Calculated properties

CdSb (Pmmm) | PET-OMat-S (machine-learned potential) (remark: doubtful: it relaxed to a cell whose proportions differ from the given one's by over 8%) | energy difference ΔE with respect to the Pbca phase: 142.2 meV/atom